DFT results

Compound & Symmetry & System & Theory & Remark & Result \\
\hline
monoclinic ordered In$_{0.6}$Ga$_{0.2}$Al$_{0.2}$P$_{0.8}$As$_{0.2}$ & Cm & - & r2SCAN & - & mean electron effective mass 0.10 electron masses \\
cubic V$_{3}$Si & - & Sb$_{Si}$, 1 of 8 replaced & r2SCAN & - & substitution energy 1.04 eV \\
FeSi-type RuSi & P2$_{1}$3 & - & MACE-MPA-0 (machine-learned potential) & - & volume 13.2 Å³ per atom \\
monoclinic ordered Ge$_{0.5}$Si$_{4.5}$C & Cm & In$_{Si}$ (site 4 of 9), 1 of 18 replaced & r2SCAN+SOC & doubtful: it includes the strain energy of another functional's geometry & substitution energy 1.51 eV \\
cubic B$_{4}$PN$_{3}$ & P$\bar{4}$3m & - & PBE & - & mean electronic relative permittivity 6.098; long-wavelength refractive index (mean over directions) 2.469; birefringence (extraordinary less ordinary index) 0.000 \\
monoclinic MoP$_{2}$ & C2/m & (100) facet, 7.4 Å slab & PBE & doubtful: it includes the strain energy of another functional's geometry & surface energy 1.54 J/m² \\
rhombohedral Be$_{5}$O$_{4}$S & R3m & V$_{Be}^{0}$ (site 1 of 5), relative to the pure elements, supercell of 40 atoms & LDA & doubtful: it includes the strain energy of another functional's geometry & formation energy 4.18 eV \\
rhombohedral MgBe$_{4}$Au$_{3}$ & R3 & Mg$_{Au}^{0}$, 32-atom supercell & PBE & - & mean outward shift of the defect site's first shell of neighbours 0.057 Å; largest shift of a host atom 0.431 Å \\
zinc-blende SiC & - & (110) facet, slab thickness 7.7 Å, H-passivated & PBE0@PBE & - & electron affinity 2.42 eV \\
orthorhombic SrCaTiSnO$_{6}$ & Pmmm & - & MACE-MPA-0+D3(BJ) (machine-learned potential) & - & volume 12.6 Å³ per atom \\
monoclinic CuInF$_{4}$ & C2/m & - & PET-MAD-S 1.6 (machine-learned potential) & - & lowest optical phonon at the zone centre (negative if imaginary) 12.75 cm⁻¹ \\
δ′-Ti$_{2}$N & - & (110) facet, 10.2 Å slab & PBEsol & - & density of states at the Fermi level 0.765 states/eV per atom \\